Calculated properties

Q: What does harmonic transition-state theory on r2SCAN+rVV10//rev-vdW-DF2 give for the elementary step RuCl4* → RuCl3* + Cl* on O-covered Ru(0001) with 9.8 preadsorbed O atoms per nm² (A = 1.02 nm²) (remark: the same calculation in rev-vdW-DF2 missed its lab check on clean surfaces' barriers; may be too fast, as any rise to the separated fragments isn't counted; may be bound too weakly, as this method favours another spin)?
A: The log10 k_fwd (s⁻¹) at 200 °C is 9.5, the log10 k_fwd (s⁻¹) at 300 °C is 10.2, the log10 k_fwd (s⁻¹) at 400 °C is 10.6 and the common logarithm of the reaction probability per surface collision from the gas phase at 300 °C, layer blocking not included is 0.0.

Q: What does harmonic transition-state theory on r2SCAN+rVV10//rev-vdW-DF2 give for the surface reaction CHCCHCHCC_ads → CCCHCHCC_ads + H_ads on single-crystal Rh(100) (remark: the same calculation in rev-vdW-DF2 missed its lab check on barriers)?
A: The log10 k_fwd (s⁻¹) at 200 °C is 6.5, the log10 k_fwd (s⁻¹) at 300 °C is 7.8, the log10 k_fwd (s⁻¹) at 400 °C is 8.6 and the lg(k_rev/s⁻¹) at 300 °C, site-normalised, unit coverages is 6.4.

Task: estimate the harmonic transition-state theory on RPBE//rev-vdW-DF2 result for the Ir(CH2CHCH2)(CO)3* + H* → Ir(CO)3* + CH3CHCH2* step on the (100) surface of Ir (remark: only an estimate, as no saddle converged).
Answer: log10(k_f/s⁻¹) at 200 °C, per site at unit coverages 4.8, log10(k_f/s⁻¹) at 300 °C, per site at unit coverages 6.2, log10(k_f/s⁻¹) at 400 °C, per site at unit coverages 7.2 and lg(k_rev/s⁻¹) at 300 °C, site-normalised, unit coverages 3.9

Q: What does harmonic transition-state theory on r2SCAN+rVV10//rev-vdW-DF2 give for the reaction NbI5* + H* → NbI4* + HI* on Si-terminated NbSi2(10-12) precovered with 9.8 H per nm² (A = 1.53 nm²) (remark: the same calculation in rev-vdW-DF2 missed its lab check on clean surfaces' barriers; the surface itself rearranges; the layer rearranges into a higher form than its reference, and a lower one may exist; the barrier may be too high, as the path starts above the reactants' lowest state; may be too fast, as any rise to the separated fragments isn't counted)?
A: The log10(k_f/s⁻¹) at 200 °C, per site at unit coverages is -5.8, the log10(k_f/s⁻¹) at 300 °C, per site at unit coverages is -2.4 and the log10(k_f/s⁻¹) at 400 °C, per site at unit coverages is -0.1.

Task: estimate the harmonic transition-state theory on optB88-vdW//rev-vdW-DF2 result for the reaction Si3H8* + I* → SiH3SiH2SiH2* + HI* on Si-terminated Mo3Si(110) precovered with 5.9 I per nm² (A = 1.35 nm²) (remark: the same calculation in rev-vdW-DF2 missed its lab check on clean surfaces' barriers; it may split as it lands; the layer rearranges into a higher form than its reference, and a lower one may exist).
Answer: log10(k_f/s⁻¹) at 200 °C, per site at unit coverages -9.7, log10(k_f/s⁻¹) at 300 °C, per site at unit coverages -6.2 and log10(k_f/s⁻¹) at 400 °C, per site at unit coverages -3.6

Task: estimate the harmonic transition-state theory on RPBE//rev-vdW-DF2 result for the reaction Co(acac)2* → Co(acac)* + acac* on Si-terminated CoSi2(111) precovered with 8.1 H per nm² (1.49 nm² cell, acac: acetylacetonate) (remark: the layer has a lower arrangement that the search missed; DFT didn't follow the whole path; may be too fast, as any rise to the separated fragments isn't counted; the reactant is unbound in this method, so this means little).
Answer: log10 k_fwd (s⁻¹) at 200 °C 9.6, log10 k_fwd (s⁻¹) at 300 °C 10.4 and log10 k_fwd (s⁻¹) at 400 °C 11.0

Task: estimate the harmonic transition-state theory on rev-vdW-DF2 result for the reaction SiCl2I* → SiCl2* + I* on Sc/Si-terminated ScSi(010) (axes c < a < b) (remark: this method missed its lab check on barriers; further bonds break past the saddle).
Answer: log10 k_fwd (s⁻¹) at 200 °C 11.3, log10 k_fwd (s⁻¹) at 300 °C 11.5, log10 k_fwd (s⁻¹) at 400 °C 11.6 and lg(k_rev/s⁻¹) at 300 °C, site-normalised, unit coverages 0.7

Q: What does harmonic transition-state theory on optB88-vdW//rev-vdW-DF2 give for the reaction CNH* → NH* + C* on Al-terminated D023-ZrAl3(110) (remark: the same calculation in rev-vdW-DF2 missed its lab check on barriers)?
A: The log10 k_fwd (s⁻¹) at 200 °C is 8.7, the log10 k_fwd (s⁻¹) at 300 °C is 9.5, the log10 k_fwd (s⁻¹) at 400 °C is 10.1 and the lg(k_rev/s⁻¹) at 300 °C, site-normalised, unit coverages is -1.5.

Task: estimate the harmonic transition-state theory on r2SCAN+rVV10//rev-vdW-DF2 result for the reaction Cu(hfac)(cod)* → Cu(cod)* + hfac* on Al/Cu-terminated θ-CuAl2(101) (cod: 1,5-cyclooctadiene, hfac: hexafluoroacetylacetonate) (remark: the same calculation in rev-vdW-DF2 missed its lab check on barriers; it probably has a faster way to split).
Answer: log10 k_fwd (s⁻¹) at 200 °C 7.8, log10 k_fwd (s⁻¹) at 300 °C 8.8, log10 k_fwd (s⁻¹) at 400 °C 9.5 and reactive sticking coefficient at 300 °C (log10) 0.0

Q: What does harmonic transition-state theory on r2SCAN+rVV10//rev-vdW-DF2 give for surface decomposition of CH3CH(CH3)N* to CH3C(CH3)N* + H* on the Al termination of Ni2Al3(10-11) (remark: the same calculation in rev-vdW-DF2 missed its lab check on barriers)?
A: The log10 k_fwd (s⁻¹) at 200 °C is 6.4, the log10 k_fwd (s⁻¹) at 300 °C is 7.5, the log10 k_fwd (s⁻¹) at 400 °C is 8.4 and the lg(k_rev/s⁻¹) at 300 °C, site-normalised, unit coverages is 7.3.

Q: What does harmonic transition-state theory on rev-vdW-DF2 give for Hf(HF)(NH)F2* dissociation into Hf(NH)F2* and HF* on the Hf/N-terminated HfN(100) surface (remark: this method missed its lab check on barriers; freeing the products takes more than this barrier; no saddle, as the path falls straight to the products; a reactant or product has no intact minimum)?
A: The log10 k_fwd (s⁻¹) at 200 °C is 13.0, the log10 k_fwd (s⁻¹) at 300 °C is 13.1 and the log10 k_fwd (s⁻¹) at 400 °C is 13.1.

Q: What does harmonic transition-state theory on RPBE//rev-vdW-DF2 give for dissociation of adsorbed WOF4 into WF4* and O* on Si-terminated WSi2(112) (tetragonal phase) bearing 4.8 CH3 per nm² (A = 1.24 nm²) (remark: the surface itself rearranges; the layer rearranges into a higher form than its reference, and a lower one may exist; a lower path may have been missed; DFT didn't follow the whole path; may be too fast, as any rise to the separated fragments isn't counted)?
A: The log10 k_fwd (s⁻¹) at 200 °C is -16.0, the log10 k_fwd (s⁻¹) at 300 °C is -11.2, the log10 k_fwd (s⁻¹) at 400 °C is -7.9 and the common logarithm of the reaction probability per surface collision from the gas phase at 300 °C, layer blocking not included is -27.9.

Q: What does harmonic transition-state theory on rev-vdW-DF2 give for Ru(CO)4* → Ru(CO)3* + CO* on RuAl(100) with Al termination and a CO precoverage of 7.4 per nm² (A = 1.07 nm²) (remark: this method missed its lab check on clean surfaces' barriers; an adsorbed state may be short-lived; may be too fast, as any rise to the separated fragments isn't counted)?
A: The log10 k_fwd (s⁻¹) at 200 °C is 11.5, the log10 k_fwd (s⁻¹) at 300 °C is 11.7 and the log10 k_fwd (s⁻¹) at 400 °C is 11.9.

Q: What does harmonic transition-state theory on r2SCAN+rVV10//rev-vdW-DF2 give for the reaction MoF6* → MoF5* + F* on Si-terminated Mo5Si3(110) (remark: the same calculation in rev-vdW-DF2 missed its lab check on barriers; the saddle is mainly another motion than the bond's breaking; further bonds break past the saddle)?
A: The log10 k_fwd (s⁻¹) at 200 °C is 6.5, the log10 k_fwd (s⁻¹) at 300 °C is 7.6, the log10 k_fwd (s⁻¹) at 400 °C is 8.3, the lg(k_rev/s⁻¹) at 300 °C, site-normalised, unit coverages is -1.2 and the reactive sticking coefficient at 300 °C (log10) is 0.0.

Task: estimate the harmonic transition-state theory on RPBE//rev-vdW-DF2 result for bond scission in adsorbed SiI3 yielding SiI2* + I* on the Ni/Si termination of NiSi(010) (Miller indices for b < a < c) (remark: an adsorbate has partly split).
Answer: log10 k_fwd (s⁻¹) at 200 °C 10.8, log10 k_fwd (s⁻¹) at 300 °C 11.0 and log10 k_fwd (s⁻¹) at 400 °C 11.2

Q: What does harmonic transition-state theory on r2SCAN+rVV10//rev-vdW-DF2 give for the surface reaction HCOOH_ads → CHOH_ads + O_ads on single-crystal Pt(111) (remark: the same calculation in rev-vdW-DF2 missed its lab check on barriers)?
A: The log10 k_fwd (s⁻¹) at 200 °C is -3.2, the log10 k_fwd (s⁻¹) at 300 °C is -0.6, the log10 k_fwd (s⁻¹) at 400 °C is 1.2, the lg(k_rev/s⁻¹) at 300 °C, site-normalised, unit coverages is 5.2 and the reactive sticking coefficient at 300 °C (log10) is -10.1.

Q: What does harmonic transition-state theory on rev-vdW-DF2 give for O* + HCl* → OH* + Cl* on PtSi(011) (Si termination, cell axes b < a < c) (remark: this method missed its lab check on barriers; the surface itself rearranges)?
A: The log10(k_f/s⁻¹) at 200 °C, per site at unit coverages is 8.9, the log10(k_f/s⁻¹) at 300 °C, per site at unit coverages is 9.4, the log10(k_f/s⁻¹) at 400 °C, per site at unit coverages is 9.7 and the lg(k_rev/s⁻¹) at 300 °C, site-normalised, unit coverages is -10.0.

Task: estimate the harmonic transition-state theory on RPBE//rev-vdW-DF2 result for the reaction Al(N(CH3)2)2(iPr-amd)* → Al(N(CH3)2)2* + iPr-amd* on Al/Cu-terminated η2-CuAl(001) (axes b < c < a) (iPr-amd: N,N'-diisopropylacetamidinate) (remark: DFT didn't follow the whole path).
Answer: log10 k_fwd (s⁻¹) at 200 °C -7.5, log10 k_fwd (s⁻¹) at 300 °C -4.2, log10 k_fwd (s⁻¹) at 400 °C -1.8, lg(k_rev/s⁻¹) at 300 °C, site-normalised, unit coverages -9.1 and reactive sticking coefficient at 300 °C (log10) -24.0

Task: estimate the harmonic transition-state theory on rev-vdW-DF2 result for the reaction Mo(CO)6* → Mo(CO)5* + CO* on Si-terminated tetragonal MoSi2(112) precovered with 3.6 N(CH3)2 per nm² (A = 1.65 nm²) (remark: this method missed its lab check on clean surfaces' barriers; may be too fast, as any rise to the separated fragments isn't counted).
Answer: log10 k_fwd (s⁻¹) at 200 °C -7.0, log10 k_fwd (s⁻¹) at 300 °C -4.2, log10 k_fwd (s⁻¹) at 400 °C -2.2 and common logarithm of the reaction probability per surface collision from the gas phase at 300 °C, layer blocking not included -17.7

Q: What does harmonic transition-state theory on RPBE//rev-vdW-DF2 give for the reaction Si3H8* → SiH3SiH2* + SiH3* on Co/Si-terminated CoSi(100) precovered with 1.9 (EtCp) per nm² (A = 1.56 nm²) (remark: it may split as it lands)?
A: The log10 k_fwd (s⁻¹) at 200 °C is 7.6, the log10 k_fwd (s⁻¹) at 300 °C is 8.5 and the log10 k_fwd (s⁻¹) at 400 °C is 9.1.

Task: estimate the harmonic transition-state theory on r2SCAN+rVV10//rev-vdW-DF2 result for the reaction HF* → F* + H* on Si-terminated IrSi(011) (axes b < a < c) precovered with 10.2 F per nm² (A = 1.57 nm²) (remark: the same calculation in rev-vdW-DF2 missed its lab check on clean surfaces' barriers; the surface itself rearranges; the layer rearranges into a lower form than its reference; an adsorbed state may be short-lived; the layer has a lower arrangement that the search missed; counts from the reactant's rearranged layer; the search may have missed a lower arrangement of the layer; may include a further rebuilding of the surface).
Answer: log10 k_fwd (s⁻¹) at 200 °C 5.5, log10 k_fwd (s⁻¹) at 300 °C 6.7 and log10 k_fwd (s⁻¹) at 400 °C 7.5

Task: estimate the harmonic transition-state theory on optB88-vdW//rev-vdW-DF2 result for the reaction Ta((CH3)3CN)(N(CH3)2)3(NH3)* → Ta((CH3)3CN)(N(CH3)2)2(NH3)* + N(CH3)2* on N-terminated ε-TaN(10-11) (remark: the same calculation in rev-vdW-DF2 missed its lab check on barriers; a pose with a barely broken bond is lower).
Answer: log10 k_fwd (s⁻¹) at 200 °C 12.6, log10 k_fwd (s⁻¹) at 300 °C 12.6 and log10 k_fwd (s⁻¹) at 400 °C 12.6

Q: What does harmonic transition-state theory on RPBE//rev-vdW-DF2 give for the reaction N2H4* → NH2NH* + H* on Mo(321) precovered with 3.0 (CH3)3CN per nm² (1.67 nm² cell) (remark: the layer has a lower arrangement that the search missed; the search may have missed a lower arrangement of the layer)?
A: The log10 k_fwd (s⁻¹) at 200 °C is 8.6, the log10 k_fwd (s⁻¹) at 300 °C is 9.5 and the log10 k_fwd (s⁻¹) at 400 °C is 10.1.

Task: estimate the harmonic transition-state theory on r2SCAN+rVV10//rev-vdW-DF2 result for the reaction Co(tmeda)(C2H5)Cl* → Co(tmeda)(C2H4)Cl* + H* on Co(0001) (tmeda: tetramethylethylenediamine) (remark: the same calculation in rev-vdW-DF2 missed its lab check on barriers; the barrier may be far too high, as the path may not begin at the reactant's lowest pose; further bonds break past the saddle).
Answer: log10 k_fwd (s⁻¹) at 200 °C -6.7, log10 k_fwd (s⁻¹) at 300 °C -3.4 and log10 k_fwd (s⁻¹) at 400 °C -1.2